Formula & Space group & Case & Functional & Remark & Result \\
\hline
InGaZnO$_{4}$ with an amorphous structure & - & O atom (bonded to 1 In and 3 Ga; to 1 In and 2 Ga without the defect; 3.73 Å from the defect) at interstitial H (charge +1; as a hydroxyl; nearest metals Zn at 2.5 Å, In at 2.6 Å, Ga at 3.0 Å, In at 3.0 Å and In at 3.2 Å) & r2SCAN meta-GGA & not checked against measurements; a learned potential made the glass; includes a lasting rearrangement of the glass; without the cell's charged background, about 0.2 eV higher per unit of positive charge; with the core hole its sign may differ & ΔE$_{B}$(O 1s, initial state) with respect to the pristine-film O average -0.09 eV; defect-induced initial-state shift in the O 1s binding energy of the same atom 0.07 eV \\
P-doped Si$_{3}$Ge (P-4m2, 0.694% of Si sites substituted, 2.5×10²⁰ cm⁻³) & - & ordered alloy, periodic array of neutral dopants, site beside 4 Si, at the undoped r2SCAN lattice, site symmetry -42m, no spin-orbit coupling & r2SCAN meta-GGA & not checked against measurements; another form is close in energy, and other methods may prefer it & energy of the conduction valley at 0.33 of the way from Γ to Z relative to the band edge (undoped host) 0.189 eV; change on doping in the energy of the conduction valley at 0.33 of the way from Γ to Z relative to the band edge -0.018 eV \\
bare (-111) surface of the monoclinic polymorph of HfO$_{2}$ & - & ordered monolayer of the thiol C12H23F3S (R-SH → RS* + H*, R = 12,12,12-trifluorododecyl, H* on a surface anion), molecular coverage 4.58 nm⁻², 2 per periodic cell & optB88-vdW on rev-vdW-DF2 geometries & not checked against measurements; protons moved, so the layer isn't quite the equation's product & reaction energy per molecule relative to the uncoated surface and gas-phase molecules (negative = favorable) -2.37 eV \\
bare W(110) slab & - & reaction AlMe3 → C3H8Al* + H* (by C-H scission; AlMe3 = trimethylaluminium) at a full inhibitor layer of (dimethylamino)trimethylsilane (bound by SiMe3(NMe2) → SiC5H14N* + ½ H2; 2.0 per nm²), simulation cell cross-section 1.48 nm² & optB88-vdW//r²SCAN+rVV10 & not checked against measurements; other bonds change too & E(adsorbed products) − E(separated reactants) -1.97 eV \\
Zn$_{2}$SnO$_{4}$ (zinc orthostannate) & P4$_{1}$22, #91 & In on the Zn site (In$_{\mathrm{Zn}}$), at the 4a Wyckoff position with 6 O nearest neighbours, average distance 2.13 Å & r²SCAN with HSE06 band edges & a further charge may be stable; this method missed its lab check & highest stable defect charge state 1 e; lowest stable net charge 0.00 e \\
dissociation of adsorbed MoOF$_{4}$ into adsorbed MoOF$_{3}$ and F on Mo(110) & - & - & RPBE//rev-vdW-DF2 & it probably has a faster way to split & activation energy from the adsorbed reactant 0.37 eV; transition-state energy referenced to the vapor-phase reactant -1.64 eV \\
β-silicon nitride & P6$_{3}$/m, #176 & N-on-Si antisite defect (N$_{\mathrm{Si}}$), charge +2, Cs symmetry, atom: the defect's N, with 3 N as neighbours & r2SCAN meta-GGA & - & Einstein frequency along the stiffest axis (all other atoms fixed) 1016 cm^-1; second-highest vibrational wavenumber from the single-atom partial Hessian (all other atoms frozen) 960 cm^-1; lowest principal Einstein frequency of the atom with the rest of the lattice held fixed 518 cm^-1 \\
RhAl (rhodium aluminide) & Pm-3m, #221 & disorder due to antisite defects, LRO parameter 0.91, ordered = 1, random = 0, no phonons, orientation-averaged & r²SCAN + Kubo-Greenwood on PBEsol geometries & not checked against measurements & residual resistivity ρ$_{0}$ 167 μΩ·cm \\
CHC(C)OH adsorbed on Cu(111) & - & - & optB88-vdW//rev-vdW-DF2 & the same calculation in rev-vdW-DF2 missed its lab check & formation energy relative to CH$_{4}$(g), H$_{2}$O(g) and H$_{2}$(g) 6.06 eV \\
a-TiO$_{2}$ with an OH site density of 4.1 sites/nm² & - & reaction HfCl4 → HfCl4* (between the inhibitors) at a full inhibitor layer of 3-hexyne (bound by hexyne + H* → C6H11*; 2.7 per nm²), lateral cell area 1.46 nm², under 10 Pa of gas & transition-state theory on r²SCAN+rVV10 & not checked against measurements; a lower path may exist; from a constrained structure, not a true saddle; one patch of a glass that a learned potential made; the top may be a constrained point on the way into the layer; with estimated vibrations & log10 A (s⁻¹), reaction from the adsorbed state, 250 °C 13.5; log10 of the rate constant from the adsorbed state in s⁻¹ at 250 °C -2.8 \\
lone Co adatom on Co(0001) strained biaxially by −1.5% & - & - & RPBE & not checked against measurements & adatom migration barrier for hopping in the most favorable direction 0.121 eV \\
HfN (hafnium nitride) & Fm-3m, #225 & silicon atoms randomly occupying hafnium lattice sites, concentration 6% on the hafnium sublattice, 2.9 per 100 sites overall & DFT (PBEsol) & - & typical Si–Si nearest-neighbor distance 4.82 Å; typical shortest Si–Hf distance for each Si atom 3.09 Å; typical shortest Si–N distance for each Si atom 1.92 Å; typical Hf–Hf nearest-neighbor distance 3.14 Å; typical shortest Hf–N distance for each Hf atom 2.22 Å; typical N–N nearest-neighbor distance 3.14 Å \\
Ag substituting for one Si atom at a depth of 2.5 Å in Ni/Si-terminated NiSi(111) & - & c > a > b cell setting & BEEF-vdW on rescaled rev-vdW-DF2 geometries & the same calculation in rev-vdW-DF2 missed its lab check on pure metals & Ag-for-Si substitution energy vs. solid silver and silicon 1.84 eV; solute segregation energy (zero at the corresponding site 4.9 Å deep, negative where this site is more stable) 0.00 eV \\
AlN (aluminum nitride) & - & interstitial C (C$_{\mathrm{i}}$), total spin moment of 1 μB in the -1 charge state and 0 μB in the -2 charge state, with a metastable structure in the -1 charge state & r2SCAN meta-GGA & such barriers missed their lab check, and real ones can be far lower & classical activation energy for electron capture at charge -1, from the CC diagram 0.01 eV; Marcus-theory energy barrier to electron capture, initial charge -1 0.01 eV; Marcus barrier for hole capture in charge state -2 2.19 eV \\
second transition state in the aqueous cleavage of the Si-Si bond of SiH(SiH3)(OH)-SiH3 (a cluster model of silicon) by HF & - & 3 further explicit waters, etchant at 1 mol/L, associative path; at this point: Si-Si breaks and 2 H transfers & ωB97M-V/SMD//B3LYP-D4 & - & Wiberg bond order between the central Si and the leaving Si 0.13; IAO net charge q(Si) of the central atom 1.24 e; IAO atomic charge on the departing Si atom -0.26 e \\
rock salt AlN with Lu on 33.3% of the cation sites & - & stress-free, one quasi-random Al32Lu16N48 cell & HSE06 on r²SCAN+rVV10 geometries & the same calculation in r2SCAN+rVV10 missed its lab check & relative energy (wurtzite phase = 0) 272.2 meV per formula unit \\
adsorbed CH$_{3}$C(CH$_{3}$)O on Rh(111) & - & - & detailed balance with unit sticking on r²SCAN+rVV10//rev-vdW-DF2 & the same calculation in rev-vdW-DF2 missed its lab check on binding energies; the slab's lower magnetic state isn't used & log10 of the rate constant for desorption in s⁻¹ at 200 °C 5.9; log10 of the rate constant for desorption in s⁻¹ at 300 °C 8.1; log10 of the rate constant for desorption in s⁻¹ at 400 °C 9.6 \\
a-InGaZnO (In:Ga:Zn = 5:1:3) & - & Zn atom (bonded to 4 O at 1.92 to 2.11 Å), non-defective cell, melt-quench realization 4 & HSE06 on r²SCAN geometries & such values missed their lab check; a learned potential made the glass & QCC C_Q for Zn-67 25.9 MHz \\
monoclinic ZrO2 & P21/c & vacancy of Zr, charge -3, spin 1/2, about C1 symmetry, nucleus: O with 4 Zr at 2.18 to 2.30 Å and 1 O at 2.20 Å, 2.2 Å from the atom with the most spin & DD-PBE0 on HSE06 geometries & this charge is never the stable one & ¹⁷O Fermi contact term -55.4 MHz; ¹⁷O anisotropic HFCC A$_{aniso}$ (A∥ = A$_{iso}$ + 2A_aniso) -34.7 MHz; ¹⁷O quadrupole coupling constant -3.09 MHz; net unpaired spin inside the atomic Voronoi polyhedron 0.208 electrons \\
gas-phase reaction ZnHI → Zn + HI & - & - & r²SCAN-D4//PBE0-D3(BJ) & not checked against measurements & enthalpy of activation, ΔH‡, at T = 298 K for one step 240.7 kJ mol⁻¹ \\
an isolated pair of neutral Ti and Tc atoms & - & lowest electronic state found, head-on collision, by centre-of-mass energy & scalar-relativistic CCSD(T) & not checked against measurements; less sure, as one determinant describes the pair poorly & minimum approach distance at an energy of 1 eV 1.504 Å; minimum approach distance at an energy of 3 eV 1.458 Å; minimum approach distance at an energy of 10 eV 1.356 Å; minimum approach distance at an energy of 300 eV 0.798 Å \\
a 3-atom Co cluster on bare GaN(10-10) & - & unreacted with the surface & rev-vdW-DF2 & the same calculation in r2SCAN+rVV10 missed its lab check; a much lower form may have been missed & energy of the heaped or upright form less the flat-lying form 2.09 eV \\
a-InGaZnO (In:Ga:Zn = 1:3:6) & - & O atom (bonded to 1 Ga and 3 Zn at 1.87 to 2.43 Å), non-defective cell, melt-quench realization 3 & HSE06 on r²SCAN geometries & such values missed their lab check; a learned potential made the glass & ¹⁷O QCC (C_Q) 3.62 MHz \\
gas-phase reaction AlCl2Br → AlCl2 + Br & - & - & CCSD(T)//PBE0-D3(BJ) & not checked against measurements & reaction enthalpy for bond cleavage at 298 K 413.9 kJ mol⁻¹ \\
Ge(100)-(2×1), with one OH and one H on each dimer, and every OH on the same side of the row & - & band of the Ge-O stretch of OH bonded to Ge (2 modes per cell) at the reacting site before the step O-H* + Hf(NMe2)4 → O-Hf(NMe2)3* + HNMe2, 1.3 nm² cell & r²SCAN+rVV10 & - & intensity-weighted average harmonic wavenumber 651 cm^-1; ν̃_harm with H replaced by ²H 640 cm^-1 \\
gas-phase abstraction Ir(MeCp)(chd) + NH2 → Ir(cyclo[CH2CHCHCHCHCH])(MeCp) + NH3 & - & chd: 1,3-cyclohexadiene & PW6B95-D3(BJ)//ωB97X-D3(BJ) & the same calculation in ωB97M-V missed its lab check on activation energies & activation enthalpy at 298 K relative to the separated reactants on the doublet surface 4.8 kJ mol⁻¹ \\
Ir(MeCp)(chd) adsorbed on Ir(111) precovered with 3.7 NH per nm² & - & 1.61 nm² cell, chd: 1,3-cyclohexadiene & rev-vdW-DF2 & this method missed its lab check on clean surfaces; the search may have missed a lower arrangement of the layer; it binds differently on the clean surface & change in adsorbate binding energy from the clean surface (positive = weakened, negative = strengthened) 0.24 eV \\
an isolated pair of neutral He and Ta atoms & - & lowest electronic state found, spin-unrestricted & scalar-relativistic r²SCAN & - & expectation value of S² at a separation of 0.1 Å 8.77; expectation value of S² at a separation of 0.125 Å 8.77; expectation value of S² at a separation of 0.15 Å 8.77; expectation value of S² at a separation of 0.2 Å 8.76; expectation value of S² at a separation of 0.25 Å 8.76; expectation value of S² at a separation of 0.3 Å 8.76 \\
InF$_{3}$(01-12) & - & ligand transfer F* + BCl3 → Cl* + BFCl2, which hands Cl to a top In atom (originally bonded to 6 F; already with 1 Cl in place of as many F), 1.17 nm^2 surface supercell & r²SCAN+rVV10 & not checked against measurements & adsorption energy before reaction (negative if bound) -1.29 eV; overall reaction energy, separated reactants to separated products -0.59 eV; final-state energy before desorption, relative to the separated reactants -2.07 eV; desorption energy of the product molecule 1.48 eV \\
wurtzite Al0.75Sc0.25N with Hf on 6.25% of the cation sites and compensating vacancies on 2.08% of the cation sites & - & (0001) film at 0% biaxial strain, one quasi-random Al32Sc12Hf3N48 cell & HSE06 on r²SCAN+rVV10 geometries & this method missed its lab check & computed band gap (counting any defect levels) 3.7 eV \\
GaAs (gallium arsenide) & - & Rh on the Ga site (Rh$_{\mathrm{Ga}}$) & G0W0@r²SCAN + r²SCAN relaxation energies & spin-orbit coupling matters here, and is left out; less sure for a partly filled d or f shell; not converged with the cell's size; not checked against measurements & E(0/+) - E$_{VBM}$ 0.57 eV; E(-/0) - E$_{VBM}$ 0.96 eV \\
bare TiN(100) & - & reaction BuNH2 → C4H10N* + H* (by C-H scission, on the surface's metal atoms; BuNH2 = butylamine), 1.16 nm² cell & r²SCAN+rVV10 & - & d$_{TS}$(C–H) of the bond cleaved in the reaction 1.68 Å; TS imaginary frequency (lower bound) 911 cm^-1; ZPE correction to the transition-state energy, relative to the separated reactants -0.13 eV \\